Computed values

compound & space group & theory & result \\
\hline
Sc$_6$RhCu$_2$ & Immm & r2SCAN & unscreened Drude plasma energy 1.89 eV; minimum unscreened ħω_p over polarizations 1.70 eV; lowest plasmon energy 13.02 eV; LSPR quality factor −ε′/ε″ (λ = 633 nm) 0.12; solar absorptance α$_s$ (opaque) 43 %; luminous transmittance of a 10 nm thick film 26 % \\
HfFe$_4$Ir & F$\bar{4}$3m & r2SCAN & unscreened Drude plasma energy 3.43 eV; lowest plasmon energy 10.26 eV; LSPR quality factor −ε′/ε″ (λ = 633 nm) 0.17; solar absorptance α$_s$ (opaque) 39 %; luminous transmittance of a 10 nm thick film 18 %; mean imaginary part of the interband dielectric function from 800 to 2500 nm 45 \\
HfIr$_6$Zn$_5$ & Cmmm & r2SCAN & unscreened Drude plasma energy 5.71 eV; minimum unscreened ħω_p over polarizations 5.43 eV; lowest plasmon energy 19.60 eV; solar absorptance α$_s$ (opaque) 41 %; luminous transmittance of a 10 nm thick film 29 %; spectral width of the hyperbolic regime 0.00 eV \\
RhPdAl2 & P4/mmm & r2SCAN & unscreened Drude plasma energy 5.93 eV; minimum unscreened ħω_p over polarizations 5.07 eV; lowest plasmon energy 19.52 eV; LSPR quality factor −ε′/ε″ (λ = 633 nm) 0.55; solar absorptance α$_s$ (opaque) 37 %; luminous transmittance of a 10 nm thick film 51 % \\